CuIn in I4/m; r²SCAN; lattice parameter a 9.396 Å; cell parameter along the c axis 3.458 Å
Hf2NbGa in P4/mmm; optB88-vdW; theoretical E_g 0.00 eV
Cs2Se in Fdd2, (010) surface, 19.2 Å film; LDA; E_vac − E_CBM 1.26 eV
CrRhTi₂ in P4/mmm, (110)-oriented surface, 8.5 Å film; r2SCAN+rVV10; work function Φ 4.43 eV
CaGeO3 perovskite in Pnma, (100) surface, 10.6 Å film; vdW-DF3-opt2; ionization potential 6.55 eV
MgScZr₂ in P4mm, (110)-oriented surface, 11.1 Å film; HSE; theoretical E_g 0.00 eV
MgCd3Se4 in P-43m; GGA-PBEsol; average electron effective mass 0.09 mₑ
K2S2O5 in P21/m, (010) surface, 9.2 Å film; HSE; theoretical E_g 4.50 eV
As₄GeSnZn₂ in I4̄; SevenNet-0 (machine-learned potential); mean atomic volume 24.9 Å³ per atom
SeSnTeZn, neutral Se vacancy (V_Se) in a sheet, 36-atom cell; GGA-PBEsol (remark: doubtful); work function Φ 4.64 eV
Fe₂MnNSn in P4/mmm; r²SCAN (remark: doubtful); ΔH_f -0.02 eV per atom
AsAt₃P₂Sr₆ in C2/m; GGA-PBEsol; ΔH_f -1.42 eV per atom
Br₆CdV₂, nanosheet; PBEsol+U; largest on-site spin moment 2.715 μ_B
Ag₃Bi₃S₈Zr in R3̄m; MACE-MPA-0 (machine-learned potential); bulk modulus K 49 GPa
Ir₂MgNb₂ in P4/mbm, (100)-oriented surface, 11.5 Å film; HSE; work function Φ 4.03 eV
ScSiZr in P4/nmm, (100)-oriented surface, 16.0 Å film; HSE; work function Φ 3.40 eV